Ag$_{2}$CdGeTe$_{2}$Se$_{2}$ (C2, No. 5), (0 0 1) facet, top layer a half layer of Cd, then Te, from the bulk band edges / HSE06 / ionization energy 5.5 eV
MoO3 (Cmcm), (111) surface, ending in half a plane of O over O and O, from the bulk band edges / HSE06 / ionization energy 8.9 eV; vs experiment: MoO3 (Pnma): ionisation energy = 9.5 eV
hexagonal FeInO$_{3}$ (P6$_{3}$/mmc, No. 194), (10$\bar{1}$0) facet, top layer FeO$_{2}$, then In$_{2}$O$_{2}$, from the bulk band edges / HSE06 / ionization energy 6.5 eV
Li2La2Ti3O10 (I4/mmm), (001) surface, ending in half a plane of Li over O, from the bulk band edges / HSE06 / ionization energy 6.5 eV
BaCa2Se3 (P-3m1), (10-11) surface, ending in half a plane of Se over Ca, Se and Ba, from the bulk band edges / r2SCAN+rVV10 / ionization energy 5.0 eV
Ba$_{2}$PtO$_{3}$ (Immm, No. 71), (0 0 1) facet, top layer O, then Ba, from the bulk band edges / r2SCAN / ionization energy 1.8 eV
Hf$_{3}$O$_{3}$N$_{2}$ (Cmcm, No. 63), (1 0 0) facet, top layer Hf$_{3}$O$_{3}$N$_{2}$, then Hf$_{3}$O$_{3}$N$_{2}$, from the bulk band edges / HSE06 / ionization energy 6.0 eV
calcium orthostannate (Pbam, No. 55), (1 1 1) facet, top layer 2 O, then CaO, from the bulk band edges / HSE06 / ionization energy 6.2 eV
Ta$_{3}$O$_{7}$F (Cmmm, No. 65), (1 3 1) facet, top layer a half layer of OF, then 2 O, from the bulk band edges / HSE06 / ionization energy 9.3 eV
AgCuIn$_{2}$Se$_{4}$ (I$\bar{4}$, No. 82), (0 0 1) facet, top layer a half layer of Se, then AgIn, from the bulk band edges / r2SCAN+rVV10 / ionization energy 4.8 eV
alpha-GaPO4 (P3121), (01-12) surface, ending in O over O, from the bulk band edges / HSE06 / ionization energy 9.3 eV
Ga$_{2}$SeS$_{2}$ (I4$_{1}$md, No. 109), (1 1 0) facet, top layer Ga, then a half layer of S and Se, from the bulk band edges / HSE06 / ionization energy 6.5 eV
C$_{20}$H$_{26}$MnN$_{4}$O$_{12}$S$_{2}$ (P$\bar{1}$, No. 2), (0 1 1) facet, top layer H, then H$_{2}$O and 2 O, from the bulk band edges / HSE06 / ionization energy 6.1 eV
Cu$_{4}$In$_{3}$AlSe$_{8}$ (P1, No. 1), (0 0 1) facet, top layer Se, then In and Se, from the bulk band edges / HSE06 / ionization energy 5.8 eV
bismuth disulfide (P2$_{1}$, No. 4), (1 0 1) facet, top layer S, then Bi, from the bulk band edges / r2SCAN+rVV10 / ionization energy 5.4 eV
Cu3In2GaSe6 (C2), (001) surface, ending in CuSe over Ga, from the bulk band edges / HSE06 / ionization energy 5.6 eV
C$_{6}$H$_{5}$Br$_{3}$Se (C2/c, No. 15), (1 1 0) facet, top layer H, then H$_{2}$Br$_{2}$, from the bulk band edges / HSE06 / ionization energy 6.9 eV
tetragonal calcium chloride, (1 1 0) facet, top layer Cl, then Ca$_{2}$Cl$_{2}$, from the bulk band edges / r2SCAN+rVV10 / ionization energy 8.3 eV
BiAsN (Cm, No. 8), (0 0 1) facet, top layer N, then N, from the bulk band edges / r2SCAN+rVV10 / ionization energy 3.8 eV
Sc$_{2}$SeS$_{2}$ (Immm, No. 71), (0 1 1) facet, top layer S, then Sc, from the bulk band edges / r2SCAN / ionization energy 6.2 eV
MgCuP (Pnma, No. 62), (0 0 1) facet, top layer Mg, then P, from the bulk band edges / HSE06 / ionization energy 3.5 eV
half-Heusler TiCoAs, (1 1 0) facet, top layer TiCoAs, then TiCoAs, from the bulk band edges / HSE06 / ionization energy 4.6 eV
alpha-magnesium sulfate, (1 1 2) facet, top layer O, then O and O, from the bulk band edges / r2SCAN / ionization energy 8.6 eV
Mg3MnO2(BO3)2 (C2/m), (100) surface, ending in O over Mg, O and B, from the bulk band edges / HSE06 / ionization energy 7.6 eV